Simulation summary

normal spinel Mg2O4Sn was studied in HSE06, where its volume equals 11.2 Å³/atom.

Within r2SCAN+D4, C2Hf3Te2 (R-3m, No. 166) is found to have a volume of 18.7 Å³/atom.

Within r2SCAN, LaNa2NdTe4 (Cm, No. 8) is found to have a shear modulus of 19 GPa and a Young's modulus of 48 GPa.

Ag2GeS2Se (Cmc2_1, No. 36) was studied in r2SCAN+rVV10, where its energy of formation equals -0.26 eV/atom.

HfO4Pt (Cmmm, No. 65) was studied in r2SCAN, where its shear modulus equals 93 GPa and its Young's modulus equals 248 GPa.

a (100)-oriented B7F64GdSb8 surface (Pm, No. 6) was studied in r2SCAN+rVV10, where its surface energy equals 0.11 J/m2.

Within r2SCAN, ordered Ge0.625Si0.375 (P-43m, No. 215) is found to have a shear modulus of 62 GPa and a Young's modulus of 147 GPa.

Within r2SCAN, Mo3Si4 (I4/mmm, No. 139) is found to have a shear modulus of 176 GPa and a Young's modulus of 420 GPa.

Within r2SCAN+rVV10, a (0001)-oriented Na2O6SiTe surface (R3, No. 146) is found to have a surface energy of 0.54 J/m2.

GeMgNd2O6 (P2_1/c, No. 14) was studied in r2SCAN, where its density equals 6.95 g/cm³ and its energy above competing phases equals -23 meV/atom.

FLiO9W3 (Cc, No. 9) was studied in r2SCAN, where its bulk modulus equals 113 GPa.

Within r2SCAN, BiHf17Sn6O48 (P2) is found to have a volume of 12.2 Å³/atom.

C6Cs2Ni2O15 (P-31c, No. 163) was studied in r2SCAN+U, where its volume equals 14.9 Å³/atom.

Within r2SCAN+rVV10, Rb2BeSiTe2Se2 (Fdd2) is found to have a volume of 32.6 Å³/atom.

Within r2SCAN+rVV10, Ag2Ga6Ti3Zn (P4/mmm, No. 123) is found to have a shear modulus of 65 GPa and a Young's modulus of 165 GPa.

a (110)-oriented Mg5O36PtV12 surface (C2/m, No. 12) was studied in r2SCAN, where its surface energy equals 0.84 J/m2.

F2GeSe (Pna2_1, No. 33) was studied in HSE06, where its energy of formation equals -1.68 eV/atom.

Within r2SCAN, a (110)-oriented Cu2NiSi surface (F-43m, No. 216) (spin-unpolarized) is found to have a surface energy of 1.50 J/m2.

Within r2SCAN, ThRh2In (P63/mmc) is found to have a shear modulus of 31 GPa and a Young's modulus of 86 GPa.

ilmenite NaBiO3 (R-3) was studied in an optimally tuned hybrid (PBE-based, with a spin-orbit correction), where its calculated excess of the least direct gap over the band gap, by the optimally tuned hybrid equals 0.09 eV.

Within PBEsol, GeSiO4 (C2/c) (compare: mixture) is found to have a volume in PBEsol of 12.28 Å³ per atom and a formation energy in PBEsol of -2.223 eV per atom.

ZnAl2S4 (P-3m1) was studied in r2SCAN+D4, where its net moment equals 0.00 μB/atom.

Within r2SCAN+rVV10, hexagonal La2O2S (P-3m1) is found to have a binding energy of a hydrogen-like donor of 83.61 meV, an orbital radius of a hydrogen-like donor of 5.7 Å and a static permittivity that screens a point charge of 15.5.

Within r2SCAN, CuLa2LiO2Se2 (P4/nmm, No. 129) is found to have a density of 6.02 g/cm³, an energy above competing phases of 2 meV/atom and a cohesive energy of 5.47 eV/atom.